Calculated properties

According to r²SCAN, MnPd<sub>2</sub>Pt (P4/mmm, tetragonal) has a net moment of 1.19 μB per atom.
At the GGA-PBEsol level, Mg<sub>2</sub>Ni<sub>3</sub>In (R-3m, rhombohedral) (remark: without LO-TO splitting) shows a top optical phonon of 327 cm⁻¹.
According to HSEsol, AuAgAl<sub>2</sub> (P4/mmm, tetragonal) has a density of states within about 0.2 eV of the Fermi level of 0.238 states/eV per atom.
According to GGA-PBEsol, BaPbF<sub>6</sub> (R-3m, rhombohedral) (at the lattice parameters of BaMoF<sub>6</sub>) (remark: without LO-TO splitting) has a top optical phonon of 544 cm⁻¹.